Calculated properties

With PBEsol on r2SCAN+rVV10 geometries, we obtain for a superlattice of alternating (100) layers of anatase TiO2 and HfO2 (1 and 1 cation planes in turn, stress-free, space group P21/m, the ideal anatase cell's axes) (remark: not checked against measurements) a ⟨Z*_aa⟩ of Hf of 5.12 e, a ⟨Z*_bb⟩ of Hf of 5.17 e, a mean Born effective charge Z*_cc of Hf of 5.53 e, a ⟨Z*_aa⟩ of Ti of 5.83 e, a ⟨Z*_bb⟩ of Ti of 6.15 e and a mean Born effective charge Z*_cc of Ti of 4.84 e.
Calculations on perovskite SrTiO3 with 5 Hf for Ti in 8 formula units (one quasi-random cell, stress-free, space group P1, pseudocubic axes a ≤ b ≤ c) with PBEsol on r2SCAN+rVV10 geometries (remark: not checked against measurements) yield a ⟨Z*_aa⟩ of Hf of 5.88 e, a ⟨Z*_bb⟩ of Hf of 5.87 e, a mean Born effective charge Z*_cc of Hf of 6.16 e, a ⟨Z*_aa⟩ of O of -2.82 e, a ⟨Z*_bb⟩ of O of -2.83 e and a mean Born effective charge Z*_cc of O of -2.90 e.
With PBEsol on r2SCAN+rVV10 geometries, we obtain for a (111)-stacked superlattice of perovskite-structured SrTiO3 and SrHfO3 (P-1 structure, 3/1 cation layers per period, no external stress, a ≤ b ≤ c in pseudocubic notation) (remark: not checked against measurements) a ⟨Z*_aa⟩ of Hf of 6.60 e, a ⟨Z*_bb⟩ of Hf of 6.61 e, a mean Born effective charge Z*_cc of Hf of 6.65 e, a ⟨Z*_aa⟩ of O of -3.12 e, a ⟨Z*_bb⟩ of O of -3.10 e and a mean Born effective charge Z*_cc of O of -3.14 e.
Calculations on perovskite SrHfO3 with 2 La substituting for Sr and 1 Sr vacancy per 8 formula units (most stable of the arrangements considered, mechanically free, symmetry Pm, pseudocubic a, b, c from shortest to longest) with PBEsol on r2SCAN+rVV10 geometries (remark: not checked against measurements) yield a ⟨Z*_aa⟩ of Hf of 5.63 e, a ⟨Z*_bb⟩ of Hf of 5.65 e, a mean Born effective charge Z*_cc of Hf of 5.62 e, a ⟨Z*_aa⟩ of O of -2.74 e, a ⟨Z*_bb⟩ of O of -2.73 e and a mean Born effective charge Z*_cc of O of -2.74 e.
Calculations on perovskite SrHfO3:Ca (2 Ca_Sr per 8 f.u.) (one quasi-random atomic arrangement, vanishing stress tensor, symmetry P21/m, pseudo-cubic axes a, b, c from shortest to longest) with PBEsol on r2SCAN+rVV10 geometries (remark: not checked against measurements) yield a ⟨Z*_aa⟩ of Hf of 5.65 e, a ⟨Z*_bb⟩ of Hf of 5.68 e, a mean Born effective charge Z*_cc of Hf of 5.72 e, a ⟨Z*_aa⟩ of O of -2.71 e, a ⟨Z*_bb⟩ of O of -2.71 e and a mean Born effective charge Z*_cc of O of -2.75 e.